When the reaction of adsorbed N2H4 with adsorbed F to give adsorbed NH2NH and adsorbed HF on Ru(0001) pre-covered with 11.8 F atoms per nm² (lateral cell area: 1.02 nm²) is calculated with optB88-vdW//rev-vdW-DF2 (remark: the same calculation in rev-vdW-DF2 missed its lab check on clean surfaces' barriers; it binds differently on the clean surface), the ΔΔE_TS (covered − clean, each vs. gas phase) is 0.27 eV.